Simulation summary

Within HSE06, the Ti-Y pair (Ti_Al–Y_Al) in 2H-aluminum nitride (charge 0, spin 1/2, about Cs symmetry, nucleus: N with 3 Al at 1.90 to 1.92 Å, 1 Ti at 2.05 Å and 1 Y at 2.90 Å, 2.05 Å from the atom with the most spin) is found to have a ¹⁴N principal hyperfine coupling constant (smallest in magnitude) of 0.46 MHz, a ¹⁴N A-tensor eigenvalue of intermediate magnitude of -3.99 MHz, a ¹⁴N hyperfine A-tensor eigenvalue with the largest absolute value of -4.31 MHz and a core-polarization correction to the ¹⁴N Fermi-contact hyperfine coupling of -0.63 MHz.